Calculated properties

* (101)-oriented α-cristobalite SiO2 with a single-silanol surface concentration of 4.9 × 10¹⁴ cm⁻², surface O atom (bonded to Si, and to Sn of the adsorbate; 0.4 Å below the adsorbate-free surface's top heavy atom) beside the adsorbed product of the step O-Sn(NMe2)3* → O-SnH(NMe2)2* + MeN=CH2 (earlier: Sn(NMe2)4 binds at O-H and loses NMe2 as HNMe2), adsorbate coverage of 0.61 per nm²: r2SCAN on r2SCAN+rVV10 geometries (remark: the product may have lower forms) ground-state Bader charge of O -1.49 e, final-state partial charge on O from Bader analysis, including the charge of the core hole -0.84 e
* amorphous Al2O3 with 7.2 OH per nm², surface O atom (bonded to 3 Al; accepting an H bond from O; 2.9 Å below the adsorbate-free surface's top heavy atom) beside reacted CF3COOH (split into C2F3O2 (on Al) and H (on O)), coverage 0.90 per nm²: r2SCAN on r2SCAN+rVV10 geometries (remark: one small patch, and a learned potential made the glass; the surface is metastable, as it has a lower form; other products may be lower) ground-state Bader charge of O -1.63 e, final-state partial charge on O from Bader analysis, including the charge of the core hole -0.94 e
* clean Si(100)-p(2×2) with buckled dimers, O atom (bonded to S, and to Si of the surface) of intact adsorbed SOCl2, adsorbate coverage of 0.85 per nm²: r2SCAN on r2SCAN+rVV10 geometries (remark: at best metastable, as a reacted form is lower; a bond of the surface opens) ground-state Bader charge of O -1.35 e
* ordered Hf0.5Zr0.5O2 (Pc, #7), Mg_Hf-C_O complex, polar orthorhombic phase, Hf and Zr in alternate (001) planes, charge +2, on the O site with 2 Hf at 2.04 to 2.13 Å and 1 Zr at 2.17 Å, atom: O with 1 C at 1.30 Å, 1 Mg at 2.12 Å, 1 Zr at 2.38 Å and 1 Hf at 2.89 Å, 1.3 Å from the defect: r²SCAN ground-state Bader charge of O -1.31 e, O Bader charge variation ΔQ with respect to the perfect lattice 0.01 e
* cubic yttrium oxide (Ia-3, #206), Va_Y-F_O complex, q = -2, Y site (6 × O, 2.28 Å): r²SCAN 2-atom average of the O net atomic charge (Bader) at 3.4 Å from the defect center -1.47 e, Bader atomic charge at a single Y site (distance to defect centre: 3.6 Å) 2.19 e, 2-atom average of the O net atomic charge (Bader) at 3.7 Å from the defect center -1.47 e, Bader atomic charge at a single Y site (distance to defect centre: 3.8 Å) 2.19 e, Bader atomic charge at a single O site (distance to defect centre: 3.9 Å) -1.42 e, 2-atom average of the Y net atomic charge (Bader) at 4.5 Å from the defect center 2.19 e
* β-Ga2O3 (C2/m), S on O's site next to interstitial H, charge +1, on the O site with 3 Ga at 1.84 to 1.94 Å: r²SCAN Bader atomic charge at a single O site (distance to defect centre: 2.8 Å) -1.29 e, Bader atomic charge at a single Ga site (distance to defect centre: 3.0 Å) 1.90 e, Bader atomic charge at a single Ga site (distance to defect centre: 3.3 Å) 1.91 e, Bader atomic charge at a single O site (distance to defect centre: 3.3 Å) -1.31 e, Bader atomic charge at a single O site (distance to defect centre: 3.5 Å) -1.30 e, Bader atomic charge at a single Ga site (distance to defect centre: 3.6 Å) 2.00 e
* clean Mo(110) surface, O atom (bonded to H and C, and to Mo of the surface) of intact adsorbed CF3COOH, adsorbate coverage of 0.89 per nm²: r2SCAN on r2SCAN+rVV10 geometries ground-state Bader charge of O -1.19 e, final-state partial charge on O from Bader analysis, including the charge of the core hole -0.83 e, adsorbate's uptake of Bader electrons in response to core ionisation (overstates the charge transfer) 0.52
* pristine CoSi2(111) terminated by a complete Si–Co–Si triple layer, O atom (bonded to C, and to Si of the surface) of intact adsorbed acetone, adsorbate coverage of 0.91 per nm²: r2SCAN on r2SCAN+rVV10 geometries (remark: a bond of the surface opens) ground-state Bader charge of O -1.32 e, final-state partial charge on O from Bader analysis, including the charge of the core hole -0.81 e, adsorbate's uptake of Bader electrons in response to core ionisation (overstates the charge transfer) 0.43
* fluorinated m-HfO2(-111) at a coverage of 18.3 F atoms nm⁻², O atom (bonded to H and C, and to Hf of the surface; donating an H bond to F) of intact adsorbed EtOH, adsorbate coverage of 0.76 per nm²: r2SCAN on r2SCAN+rVV10 geometries (remark: the surface is metastable, as it has a lower form; a bond of the surface opens) ground-state Bader charge of O -1.24 e, final-state partial charge on O from Bader analysis, including the charge of the core hole -0.77 e, adsorbate's uptake of Bader electrons in response to core ionisation (overstates the charge transfer) 0.18
* bare RuAl(110), O atom (bonded to C and Si, and to Al of the surface; one of 2 alike) of intact adsorbed Si(OEt)4, coverage 1.00 per nm²: r2SCAN on r2SCAN+rVV10 geometries (remark: at best metastable, as a reacted form is lower) ground-state Bader charge of O -1.43 e, final-state partial charge on O from Bader analysis, including the charge of the core hole -0.87 e, adsorbate's uptake of Bader electrons in response to core ionisation (overstates the charge transfer) 0.55
* bare Ru(0001), O atom (bonded to H and Si, and to Ru of the surface) of intact adsorbed SiMe3(OH), coverage 0.99 per nm²: r2SCAN on r2SCAN+rVV10 geometries ground-state Bader charge of O -1.44 e, final-state partial charge on O from Bader analysis, including the charge of the core hole -1.00 e, adsorbate's uptake of Bader electrons in response to core ionisation (overstates the charge transfer) 0.44
* Ni2Al3 (P-3m1, #164), diffusion of interstitial O, highest-energy TS for 3D migration, O coordination: 3 Al + 2 Ni: r²SCAN Bader charge on O -1.58 e, O Bader volume 10.6 Å3
* zirconium silicate (I41/amd, #141), H_i center, charge +1, atom: O with 1 H at 1.00 Å, 1 Si at 1.71 Å and 2 Zr at 2.32 to 2.49 Å, 1.0 Å from the defect: r²SCAN ground-state Bader charge of O -1.48 e, O Bader charge variation ΔQ with respect to the perfect lattice 0.00 e
* anatase TiO2 (I41/amd), interstitial H, charge +1: r²SCAN Bader atomic charge at a single O site (distance to defect centre: 1.0 Å) -1.32 e, 2-atom average of the O net atomic charge (Bader) at 2.1 Å from the defect center -1.18 e, 2-atom average of the Ti net atomic charge (Bader) at 2.4 Å from the defect center 2.31 e, Bader atomic charge at a single O site (distance to defect centre: 2.5 Å) -1.18 e, Bader atomic charge at a single Ti site (distance to defect centre: 2.6 Å) 2.32 e, Bader atomic charge at a single O site (distance to defect centre: 2.7 Å) -1.17 e
* magnesium oxide (Fm-3m, #225), C_O center, charge state +4: r²SCAN 3-atom average of the O net atomic charge (Bader) at 2.0 Å from the defect center -1.37 e, 3-atom average of the Mg net atomic charge (Bader) at 2.1 Å from the defect center 1.64 e, 3-atom average of the Mg net atomic charge (Bader) at 2.9 Å from the defect center 1.65 e, 2-atom average of the O net atomic charge (Bader) at 3.1 Å from the defect center -1.66 e, Bader atomic charge at a single Mg site (distance to defect centre: 3.1 Å) 1.65 e, 2-atom average of the O net atomic charge (Bader) at 3.6 Å from the defect center -1.66 e
* clean (10-10) surface of AlN, O atom (bonded to C) of intact adsorbed CO, adsorbate coverage of 1.08 per nm²: r2SCAN on r2SCAN+rVV10 geometries (remark: less sure, as electrons probably drifted into a level that the hole pulls down) final-state partial charge on O from Bader analysis, including the charge of the core hole -0.65 e, adsorbate's uptake of Bader electrons in response to core ionisation (overstates the charge transfer) 0.68
* clean Co(0001) surface, O atom (in Cl3MoO; bonded to Mo, and to 3 Co of the surface) of the adsorbed product of the step MoOCl4 → MoOCl3* + Cl*, adsorbate coverage of 1.19 per nm²: r2SCAN on r2SCAN+rVV10 geometries (remark: the product may have lower forms) ground-state Bader charge of O -1.05 e, final-state partial charge on O from Bader analysis, including the charge of the core hole -0.74 e, adsorbate's uptake of Bader electrons in response to core ionisation (overstates the charge transfer) 0.79
* monoclinic ZrO2 (P21/c), Si on Zr's site next to interstitial O, charge -2, on the O site with 3 Zr at 2.05 to 2.16 Å: r²SCAN Bader atomic charge at a single O site (distance to defect centre: 2.5 Å) -1.28 e, Bader atomic charge at a single Zr site (distance to defect centre: 2.5 Å) 2.67 e, Bader atomic charge at a single O site (distance to defect centre: 2.8 Å) -1.34 e, Bader atomic charge at a single O site (distance to defect centre: 3.2 Å) -1.36 e, Bader atomic charge at a single O site (distance to defect centre: 3.3 Å) -1.30 e, Bader atomic charge at a single O site (distance to defect centre: 3.8 Å) -1.30 e
* wurtzite zinc oxide (P63mc, #186), Os_Zn center, charge state +2: r²SCAN 3-atom average of the O net atomic charge (Bader) at 1.9 Å from the defect center -1.12 e, Bader atomic charge at a single O site (distance to defect centre: 2.1 Å) -1.19 e, Bader atomic charge at a single O site (distance to defect centre: 2.2 Å) -1.21 e, 2-atom average of the Zn net atomic charge (Bader) at 3.0 Å from the defect center 1.27 e, Bader atomic charge at a single Zn site (distance to defect centre: 3.1 Å) 1.27 e, 7-atom average of the Zn net atomic charge (Bader) at 3.4 Å from the defect center 1.28 e
* c-indium oxide, vanadium-for-In substitution, defect charge +2, In site with CN = 6, host d(In–O) = 2.13–2.23 Å: r²SCAN 4-atom average of the O net atomic charge (Bader) at 1.8 Å from the defect center -1.14 e, 2-atom average of the O net atomic charge (Bader) at 2.3 Å from the defect center -1.25 e, 4-atom average of the In net atomic charge (Bader) at 3.4 Å from the defect center 1.93 e, 2-atom average of the In net atomic charge (Bader) at 3.5 Å from the defect center 1.93 e, 5-atom average of the In net atomic charge (Bader) at 3.8 Å from the defect center 1.93 e
* clean Cu(111) surface, O atom (bonded to C and Hf; one of 2 alike) of intact adsorbed Hf(OMe)4, adsorbate coverage of 1.14 per nm²: r2SCAN on r2SCAN+rVV10 geometries ground-state Bader charge of O -1.17 e, max–min spread in initial-state O 1s chemical shifts among like atoms 0.33 eV
* Ru/a-HfO2/Ru junction with (0001)-oriented electrodes, O atom (bonded to 3 Hf at 2.02 to 2.15 Å; 1.6 Å from the defect's centre; 3.1 Å into the amorphous HfO2 from the electrode's outer plane) at an O vacancy (2.2 Å into the amorphous HfO2 from the electrode's outer plane) in a stack: r²SCAN (remark: one small model of the interface; the stack has a lower, rebuilt form; includes a wider rearrangement of the stack) ground-state Bader charge of O -1.36 e, on-site electron population difference, core-hole state minus ground state, in bands within ~1 eV of EF -0.01
* bare W(110), O atom (in CO; bonded to C, and to 2 W of the surface) of the adsorbed product of the step Mo(CO)6 → Mo(CO)5* + CO*, coverage 0.88 per nm²: r2SCAN on r2SCAN+rVV10 geometries (remark: the product may have lower forms) ground-state Bader charge of O -1.19 e, final-state partial charge on O from Bader analysis, including the charge of the core hole -0.78 e, adsorbate's uptake of Bader electrons in response to core ionisation (overstates the charge transfer) 0.89
* hafnium silicate (I41/amd, #141), Va_Hf center, charge -2, atom: O with 1 O at 1.49 Å, 1 Si at 1.71 Å and 1 Hf at 2.35 Å, 2.3 Å from the defect: r²SCAN ground-state Bader charge of O -0.85 e, O Bader charge variation ΔQ with respect to the perfect lattice 0.63 e